compound & space group & case & functional & remark & isotropic ⁷³Ge hyperfine constant [MHz] & ⁷³Ge axial hyperfine parameter b (defined by A∥ = a + 2b) [MHz] \\
\hline
diamond-cubic germanium & - & vacancy, at the measured lattice, charge -1, spin 1/2, about Cs symmetry, nucleus: Ge with 3 Ge at 2.48 to 2.57 Å, 3.49 Å from the atom with the most spin, mean of 2 alike & DD-PBE0 on HSE06 geometries & probably depends on the cell's size; sensitive to the k-mesh; the isotropic part lacks core polarization & -18.1 & -1.28 \\
zincblende SiGe & - & pair made of a P atom occupying a Si lattice site and a Si vacancy defect, an ordered alloy, charge 0, spin 1/2, about C1 symmetry, nucleus: Ge with 3 Si at 2.40 to 2.41 Å, with the most spin & PBEsol on HSE06 geometries & the ground state is unsure; the isotropic part lacks core polarization & -136 & -12.5 \\
rutile germanium dioxide & P4$_{2}$/mnm & pair made of a F atom occupying an O lattice site and a Ge vacancy defect, charge -2, spin 1/2, about Cs symmetry, nucleus: Ge with 6 O at 1.86 to 1.91 Å, 1.91 Å from the atom with the most spin & HSE06 hybrid DFT & the isotropic part lacks core polarization & 11.1 & 0.28 \\
diamond cubic silicon & - & pair made of Ge on a lattice site and a C interstitial, charge -1, spin 1/2, about Cs symmetry, nucleus: Ge with 4 Si at 2.41 to 2.47 Å, part of the defect, 3.97 Å from the atom with the most spin & DD-PBE0 on HSE06 geometries & the isotropic part lacks core polarization & -0.13 & 0.03 \\